First-principles data

C₁₆H₂₈N₂O₅ [P1] by r²SCAN+rVV10 => elastic stiffness constant C11 19.7 GPa, elastic stiffness constant C12 8.6 GPa, elastic stiffness constant C13 11.1 GPa, elastic stiffness constant C22 24.6 GPa, elastic stiffness constant C23 8.7 GPa, elastic stiffness constant C33 28.5 GPa
CrNb₂Te₄ [C2/m] by DFT-r2SCAN => elastic stiffness constant C11 112 GPa, elastic stiffness constant C12 34.5 GPa, elastic stiffness constant C13 25.2 GPa, elastic stiffness constant C22 116 GPa, elastic stiffness constant C23 43.7 GPa, elastic stiffness constant C33 140 GPa
Y₂Mg₃Ru₂ [C2/m] by DFT-r2SCAN => elastic stiffness constant C11 92.6 GPa, elastic stiffness constant C12 51.8 GPa, elastic stiffness constant C13 53.8 GPa, elastic stiffness constant C22 107 GPa, elastic stiffness constant C23 51.3 GPa, elastic stiffness constant C33 77.5 GPa
FeRuP [Pnma] by DFT-r2SCAN => elastic stiffness constant C11 373 GPa, elastic stiffness constant C12 142 GPa, elastic stiffness constant C13 173 GPa, elastic stiffness constant C22 338 GPa, elastic stiffness constant C23 116 GPa, elastic stiffness constant C33 365 GPa
A15 W₃Si by DFT-r2SCAN => elastic stiffness constant C11 568 GPa, elastic stiffness constant C12 162 GPa, elastic stiffness constant C44 126 GPa
Ca3Ag2Sn4 [C2/m] by DFT-r2SCAN => elastic stiffness constant C46 -0.8 GPa
Ca2N2F [C2/c] by DFT-r2SCAN => elastic stiffness constant C44 41.5 GPa, elastic stiffness constant C55 42.9 GPa, elastic stiffness constant C66 37.7 GPa, elastic stiffness constant C15 3.6 GPa, elastic stiffness constant C25 -0.1 GPa, elastic stiffness constant C35 6.0 GPa
Y₂Ta₂C₃ [C2/m] by DFT-r2SCAN => elastic stiffness constant C11 322 GPa, elastic stiffness constant C12 102 GPa, elastic stiffness constant C13 80.0 GPa, elastic stiffness constant C22 285 GPa, elastic stiffness constant C23 80.1 GPa, elastic stiffness constant C33 281 GPa
NdPtAl [Pnma] by DFT-r2SCAN => elastic stiffness constant C44 55.2 GPa, elastic stiffness constant C55 22.6 GPa, elastic stiffness constant C66 31.6 GPa
Sr₃InP [C2/m] by r²SCAN+rVV10 => elastic stiffness constant C11 39.6 GPa, elastic stiffness constant C12 14.4 GPa, elastic stiffness constant C13 19.6 GPa, elastic stiffness constant C22 70.4 GPa, elastic stiffness constant C23 11.2 GPa, elastic stiffness constant C33 41.6 GPa
calcium metagermanate (CaGeO₃) [R-3] by DFT-r2SCAN => elastic stiffness constant C11 301 GPa, elastic stiffness constant C12 144 GPa, elastic stiffness constant C13 84.2 GPa, elastic stiffness constant C33 232 GPa, elastic stiffness constant C44 67.9 GPa, elastic stiffness constant C14 7.6 GPa
AgGaGeTe₄ [I-4] by r²SCAN+rVV10 => elastic stiffness constant C16 -0.4 GPa
Zr₂FeNi₃ [R-3m] by DFT-r2SCAN => elastic stiffness constant C11 264 GPa, elastic stiffness constant C12 85.7 GPa, elastic stiffness constant C13 108 GPa, elastic stiffness constant C33 299 GPa, elastic stiffness constant C44 64.2 GPa, elastic stiffness constant C14 8.3 GPa
Ti₅In₃ [Cmmm] by DFT-r2SCAN => elastic stiffness constant C11 150 GPa, elastic stiffness constant C12 65.9 GPa, elastic stiffness constant C13 89.7 GPa, elastic stiffness constant C22 139 GPa, elastic stiffness constant C23 91.7 GPa, elastic stiffness constant C33 124 GPa
C₁₁H₉CuIN₃O [P-1] by r²SCAN+rVV10 => elastic stiffness constant C24 0.2 GPa, elastic stiffness constant C25 0.2 GPa, elastic stiffness constant C26 -1.5 GPa, elastic stiffness constant C34 -2.6 GPa, elastic stiffness constant C35 3.0 GPa, elastic stiffness constant C36 -0.1 GPa
BiB3S6 [P1] by DFT-r2SCAN => elastic stiffness constant C44 11.7 GPa, elastic stiffness constant C55 46.1 GPa, elastic stiffness constant C66 67.3 GPa, elastic stiffness constant C14 -0.5 GPa, elastic stiffness constant C15 -0.3 GPa, elastic stiffness constant C16 1.4 GPa
Ho₃In₅ [Cmcm] by DFT-r2SCAN => elastic stiffness constant C44 18.4 GPa, elastic stiffness constant C55 24.8 GPa, elastic stiffness constant C66 34.4 GPa
La2RuSi [Amm2] by DFT-r2SCAN => elastic stiffness constant C44 26.5 GPa, elastic stiffness constant C55 10.2 GPa, elastic stiffness constant C66 25.8 GPa
Pd₂As₂O₇ [C2/c] by DFT-r2SCAN => elastic stiffness constant C11 148 GPa, elastic stiffness constant C12 37.0 GPa, elastic stiffness constant C13 44.4 GPa, elastic stiffness constant C22 53.4 GPa, elastic stiffness constant C23 52.6 GPa, elastic stiffness constant C33 77.5 GPa
Ni₄BiSb₁₂ [Im-3] by DFT-r2SCAN => elastic stiffness constant C11 149 GPa, elastic stiffness constant C12 46.4 GPa, elastic stiffness constant C44 27.7 GPa
Ca₂NiAuN [P4/mmm] by DFT-r2SCAN => elastic stiffness constant C11 143 GPa, elastic stiffness constant C12 31.5 GPa, elastic stiffness constant C13 48.6 GPa, elastic stiffness constant C33 248 GPa, elastic stiffness constant C44 35.5 GPa, elastic stiffness constant C66 28.7 GPa
Sc₂GaAl₃ [Pmm2] by DFT-r2SCAN => elastic stiffness constant C44 73.1 GPa, elastic stiffness constant C55 83.8 GPa, elastic stiffness constant C66 85.1 GPa
VRuPd [Cmc2₁] by DFT-r2SCAN => elastic stiffness constant C11 331 GPa, elastic stiffness constant C12 182 GPa, elastic stiffness constant C13 176 GPa, elastic stiffness constant C22 375 GPa, elastic stiffness constant C23 168 GPa, elastic stiffness constant C33 324 GPa
FeV4O12 [P1] by r²SCAN+U => elastic stiffness constant C44 20.9 GPa, elastic stiffness constant C55 25.6 GPa, elastic stiffness constant C66 26.4 GPa, elastic stiffness constant C14 -1.3 GPa, elastic stiffness constant C15 -1.2 GPa, elastic stiffness constant C16 -0.6 GPa
Ag₂CdGeS₄ [Pna2₁] by DFT-r2SCAN => elastic stiffness constant C44 14.4 GPa, elastic stiffness constant C55 13.0 GPa, elastic stiffness constant C66 14.1 GPa
MgMnCrS4 [C2/c] by DFT-r2SCAN => elastic stiffness constant C11 97.6 GPa, elastic stiffness constant C12 71.5 GPa, elastic stiffness constant C13 63.1 GPa, elastic stiffness constant C22 105 GPa, elastic stiffness constant C23 71.1 GPa, elastic stiffness constant C33 104 GPa
Sc₄IrIn₃ [P4/mmm] by DFT-r2SCAN => elastic stiffness constant C11 136 GPa, elastic stiffness constant C12 45.6 GPa, elastic stiffness constant C13 65.6 GPa, elastic stiffness constant C33 121 GPa, elastic stiffness constant C44 63.8 GPa, elastic stiffness constant C66 51.6 GPa
TiTe5 [Cmcm] by r²SCAN+rVV10 => elastic stiffness constant C11 85.2 GPa, elastic stiffness constant C12 4.9 GPa, elastic stiffness constant C13 26.2 GPa, elastic stiffness constant C22 31.6 GPa, elastic stiffness constant C23 5.6 GPa, elastic stiffness constant C33 75.2 GPa
SrLaMnTaO6 [Pc] by r²SCAN+U => elastic stiffness constant C44 82.9 GPa, elastic stiffness constant C55 74.8 GPa, elastic stiffness constant C66 55.8 GPa, elastic stiffness constant C15 1.8 GPa, elastic stiffness constant C25 -4.3 GPa, elastic stiffness constant C35 4.6 GPa
La₂AuZn₂ [C2/m] by DFT-r2SCAN => elastic stiffness constant C11 70.1 GPa, elastic stiffness constant C12 44.4 GPa, elastic stiffness constant C13 34.6 GPa, elastic stiffness constant C22 99.8 GPa, elastic stiffness constant C23 44.2 GPa, elastic stiffness constant C33 79.3 GPa
ε-gallium(II) telluride by r²SCAN+rVV10 => elastic stiffness constant C11 80.9 GPa, elastic stiffness constant C12 21.5 GPa, elastic stiffness constant C13 9.6 GPa, elastic stiffness constant C33 27.8 GPa, elastic stiffness constant C44 9.5 GPa
YNiCuZn [R3m] by DFT-r2SCAN => elastic stiffness constant C11 177 GPa, elastic stiffness constant C12 81.6 GPa, elastic stiffness constant C13 56.0 GPa, elastic stiffness constant C33 115 GPa, elastic stiffness constant C44 27.3 GPa, elastic stiffness constant C14 5.5 GPa